When the conversion of adsorbed CH$_{2}$ and adsorbed oxygen into adsorbed CH and adsorbed OH on Ir(211) is calculated with harmonic transition-state theory on rev-vdW-DF2 (remark: this method missed its lab check on barriers), the common logarithm of the rate constant of the forward reaction in s⁻¹ per site, at 200 °C and unit coverages is -3.1, the common logarithm of the rate constant of the forward reaction in s⁻¹ per site, at 300 °C and unit coverages is -0.4, the common logarithm of the rate constant of the forward reaction in s⁻¹ per site, at 400 °C and unit coverages is 1.6 and the log10 of the reverse reaction rate per site in s⁻¹ at unit coverages and 300 °C is -1.0.